Calculated properties

formula, symmetry, method, result
La2MnC2, C2/m, r2SCAN meta-GGA, (ρλ)_max (worst transport axis) 131 ×10⁻¹⁶ Ω m²
CuIn2, C2/c, r2SCAN meta-GGA, (ρλ)_max (worst transport axis) 8.63 ×10⁻¹⁶ Ω m²
YFe5Al7, Imm2, r2SCAN meta-GGA, (ρλ)_max (worst transport axis) 34.6 ×10⁻¹⁶ Ω m²; degree of transport spin polarisation 22 %
Mn2Fe4Al2C, P4/mmm, r2SCAN meta-GGA, (ρλ)_max (worst transport axis) 14.4 ×10⁻¹⁶ Ω m²; degree of transport spin polarisation 51 %
ordered In0.2Ga0.8, Fmmm, r2SCAN meta-GGA, (ρλ)_max (worst transport axis) 7.64 ×10⁻¹⁶ Ω m²
AgTe5, Cmcm, r2SCAN+rVV10, (ρλ)_max (worst transport axis) 17.1 ×10⁻¹⁶ Ω m²
La2TaNbN5, Cmc21, r2SCAN meta-GGA, (ρλ)_max (worst transport axis) 55.3 ×10⁻¹⁶ Ω m²
Pd3Zn2Si, Cmmm, r2SCAN meta-GGA, (ρλ)_max (worst transport axis) 10.5 ×10⁻¹⁶ Ω m²
SrZn2InGe, I4mm, r2SCAN meta-GGA, (ρλ)_max (worst transport axis) 45.9 ×10⁻¹⁶ Ω m²
PtB, I4/mmm, r2SCAN meta-GGA, (ρλ)_max (worst transport axis) 56.0 ×10⁻¹⁶ Ω m²
La3Mg4Si4, Immm, r2SCAN meta-GGA, (ρλ)_max (worst transport axis) 34.6 ×10⁻¹⁶ Ω m²
AlTa6C3S6, C2/m, r2SCAN meta-GGA, (ρλ)_max (worst transport axis) 68.5 ×10⁻¹⁶ Ω m²
Mo15N16, Cm, r2SCAN meta-GGA, (ρλ)_max (worst transport axis) 58.0 ×10⁻¹⁶ Ω m²
Y3MnNi8, R3m, r2SCAN meta-GGA, (ρλ)_max (worst transport axis) 19.7 ×10⁻¹⁶ Ω m²; degree of transport spin polarisation -9 %
Sc4IrCu3, R-3m, r2SCAN meta-GGA, (ρλ)_max (worst transport axis) 11.8 ×10⁻¹⁶ Ω m²
YZrSb, I4/mmm, r2SCAN+rVV10, (ρλ)_max (worst transport axis) 27.3 ×10⁻¹⁶ Ω m²; degree of transport spin polarisation 18 %
HfNi4Al3, P4/mmm, r2SCAN meta-GGA, (ρλ)_max (worst transport axis) 10.6 ×10⁻¹⁶ Ω m²
Y2RhIrAl, Imm2, r2SCAN meta-GGA, (ρλ)_max (worst transport axis) 33.2 ×10⁻¹⁶ Ω m²
La2Pt2Cu, Immm, r2SCAN meta-GGA, (ρλ)_max (worst transport axis) 20.0 ×10⁻¹⁶ Ω m²
FePt4, C2, r2SCAN meta-GGA, (ρλ)_max (worst transport axis) 16.9 ×10⁻¹⁶ Ω m²; degree of transport spin polarisation 54 %
Sc2Ru5GeSi2, P4/mbm, r2SCAN meta-GGA, (ρλ)_max (worst transport axis) 28.0 ×10⁻¹⁶ Ω m²
Ca2PdAuAs2, P-6m2, r2SCAN meta-GGA, (ρλ)_max (worst transport axis) 559 ×10⁻¹⁶ Ω m²
BaRhIn, P21/c, r2SCAN meta-GGA, (ρλ)_max (worst transport axis) 51.8 ×10⁻¹⁶ Ω m²
PtAu, Cmmm, r2SCAN meta-GGA, (ρλ)_max (worst transport axis) 9.08 ×10⁻¹⁶ Ω m²
Hf4SiC2P, P-6m2, r2SCAN meta-GGA, (ρλ)_max (worst transport axis) 45.8 ×10⁻¹⁶ Ω m²
LaNiGa2, Cmmm, r2SCAN meta-GGA, (ρλ)_max (worst transport axis) 51.9 ×10⁻¹⁶ Ω m²
CeNi4Si, Cmmm, r2SCAN meta-GGA, (ρλ)_max (worst transport axis) 15.4 ×10⁻¹⁶ Ω m²
MgAu6Sb, P4/mmm, r2SCAN meta-GGA, (ρλ)_max (worst transport axis) 16.7 ×10⁻¹⁶ Ω m²
Ba8RhIn2, C2/m, r2SCAN meta-GGA, (ρλ)_max (worst transport axis) 104 ×10⁻¹⁶ Ω m²; degree of transport spin polarisation 32 %
La4SbTe3, Cmmm, r2SCAN+rVV10, (ρλ)_max (worst transport axis) 19.1 ×10⁻¹⁶ Ω m²
Mg5Pd4Au, P4/mmm, r2SCAN meta-GGA, (ρλ)_max (worst transport axis) 12.4 ×10⁻¹⁶ Ω m²
FePt6Au, P4/mmm, r2SCAN meta-GGA, (ρλ)_max (worst transport axis) 9.64 ×10⁻¹⁶ Ω m²; degree of transport spin polarisation 22 %